First-principles data

Calculations on Nb3 Si2 [P4/mbm] (-1% equibiaxial strain in (110)) with r²SCAN yield a DOS within ~0.2 eV of E_F of 0.640 states/eV per atom, an E_strain of 4.263 meV atom⁻¹ and a direction-averaged in-plane stress σ_ip (positive for tension) of -4.054 GPa.